Computed values

crystal & symmetry & theory & theoretical optical absorption onset relative to E_g [eV] & photon energy at which the direct absorption coefficient reaches 10 μm⁻¹ [eV] & direct optical absorption coefficient α at λ = 589 nm [per μm] & ideal solar cell efficiency for a 0.5 μm thick absorber with direct absorption only [%] \\
\hline
Ag₂Sc₂PaS₆ & C2/m & r2SCAN shifted to the HSE06 gap & 0.06 & 1.68 & 3.1 & 27.2 \\
Ta₃SeCl₇ & P3m1 & r2SCAN+rVV10 shifted to the HSE06 gap & 0.00 & 1.80 & 8.0 & 27.0 \\
Cs2PdAs2 & Cmcm & r2SCAN+rVV10 shifted to the HSE06 gap & 0.61 & 2.13 & 7.7 & 15.1 \\
Na₄Zr₃S₈ & R3̄m & r2SCAN shifted to the HSE06 gap & 0.02 & 3.02 & 1.5 & 20.4 \\